OH-terminated amorphous SiO2 (4.1 OH nm⁻²), reaction [C2H3O2]* + Mo(CO)6 → [C2H3O2]Mo(CO)5* + CO at a full inhibitor layer of acetic acid (bound by AcOH + OH* → C2H3O2* + H2O; 3.4 per nm²), 1.45 nm² slab cell, gas phase at 10 Pa | transition-state theory on rev-vdW-DF2//r2SCAN+rVV10 (remark: not checked against measurements; from a constrained structure, not a true saddle; one patch of a glass that a learned potential made; the slab has a lower form; with estimated vibrations) | log10 of the net rate per site in s⁻¹, ignoring competing reactions (150 °C): -10.9 | log10 of the net rate per site in s⁻¹, ignoring competing reactions (250 °C): -8.9 | log10 of the net rate per site in s⁻¹, ignoring competing reactions (350 °C): -7.4